crystal; symmetry; system; method; E_surf [J m⁻²]
A15 trivanadium silicide; Pm-3n, cubic; (221) facet; DFT (r2SCAN); 2.63
La-Co-Ga compound La3Co2Ga3; C2/m, monoclinic; (001) facet, ISPIN = 1; DFT-PBEsol; 1.02
Cr3GaN (chromium gallium nitride); P-4m2, tetragonal; (100) facet; DFT (r2SCAN); 1.45
BeZnSi2P4; I-4; (100) surface; DFT (r2SCAN); 1.12